[HSE06] wurtzite gallium mononitride (P6₃mc, #186), Ca at the Ga position neighboring Si at the Ga position: association energy for Ca(Ga)⁰ + Si(Ga)⁺ → (Ca(Ga)-Si(Ga))⁺ (positive means attraction) = 0.38 eV, association energy for Ca(Ga)⁻ + Si(Ga)⁺ → (Ca(Ga)-Si(Ga))⁰ (positive means attraction) = 0.66 eV
[HSE06] α-aluminum(III) oxide, C at the Al position neighboring Ge at the Al position (remark: C_Al–Ge_Al(-2) has rearranged away from the named sites; the host may rearrange around C_Al–Ge_Al(-2)): association energy for C(Al)⁻ + Ge(Al)⁻ → (C(Al)-Ge(Al))²⁻ (positive means attraction) = 1.72 eV
[r2SCAN] rhombohedral perovskite lanthanum aluminium oxide, Mg at the Al position neighboring a missing Al atom (remark: the host may rearrange around v_Al(-1)): association energy for Mg(Al)⁻ + v(Al)⁻ → (Mg(Al)-v(Al))²⁻ (positive means attraction) = 0.23 eV
[HSE06] rutile titanium(IV) oxide (P4₂/mnm, #136), Mg at the Ti position neighboring interstitial H (remark: sensitive to the host's soft mode; the host may rearrange around Mg_Ti–H_i(+1)): association energy for Mg(Ti)⁰ + Hᵢ⁺ → (Mg(Ti)-Hᵢ)⁺ (positive means attraction) = 0.30 eV
[HSE06] wurtzite aluminium nitride (P6₃mc, #186), Hf at the Al position neighboring a missing N atom: association energy for Hf(Al)⁺ + v(N)²⁺ → (Hf(Al)-v(N))³⁺ (positive means attraction) = -0.83 eV, association energy for Hf(Al)⁺ + v(N)⁺ → (Hf(Al)-v(N))²⁺ (positive means attraction) = -0.36 eV, association energy for Hf(Al)⁺ + v(N)⁰ → (Hf(Al)-v(N))⁺ (positive means attraction) = 1.06 eV, association energy for Hf(Al)⁺ + v(N)⁻ → (Hf(Al)-v(N))⁰ (positive means attraction) = 2.50 eV, association energy for Hf(Al)⁰ + v(N)⁻ → (Hf(Al)-v(N))⁻ (positive means attraction) = 3.15 eV, association energy for Hf(Al)⁰ + v(N)²⁻ → (Hf(Al)-v(N))²⁻ (positive means attraction) = 3.67 eV
[PBE0] rutile germanium(IV) oxide (P4₂/mnm, #136), Al at the Ge position neighboring interstitial H: association energy for Al(Ge)⁻ + Hᵢ⁺ → (Al(Ge)-Hᵢ)⁰ (positive means attraction) = 0.57 eV
[r2SCAN] β-trisilicon tetranitride, C at the Si position neighboring Ge at the Si position: association energy for C(Si)⁺ + Ge(Si)⁰ → (C(Si)-Ge(Si))⁺ (positive means attraction) = 0.26 eV, association energy for C(Si)⁰ + Ge(Si)⁰ → (C(Si)-Ge(Si))⁰ (positive means attraction) = 0.15 eV, association energy for C(Si)⁻ + Ge(Si)⁰ → (C(Si)-Ge(Si))⁻ (positive means attraction) = 0.34 eV, association energy for C(Si)²⁻ + Ge(Si)⁰ → (C(Si)-Ge(Si))²⁻ (positive means attraction) = 0.37 eV
[r2SCAN] indium gallium zinc oxide (P2/m, #10), Sn at the In position neighboring a missing Zn atom, ordered alloy structure (remark: Sn_In–v_Zn can rearrange into a lower defect): association energy for Sn(In)⁺ + v(Zn)²⁻ → (Sn(In)-v(Zn))⁻ (positive means attraction) = 0.71 eV